First-principles data

When the product complex of the gas-phase ligand exchange Ni(tmeda)Cl2 + Al(CH3)3 → Ni(tmeda)(CH3)Cl + Al(CH3)2Cl (triplet; tmeda: tetramethylethylenediamine) is calculated with ωB97X-V, the length of the additional Cl-Al bond between the two reactants is 2.27 Å, the Mayer bond index of the additional Cl–Al bond joining the two reactants is 0.68, the Σq_Hirshfeld (atoms of reactant 1) is 0.28 e and the total spin population on the atoms of the first reactant is 1.80.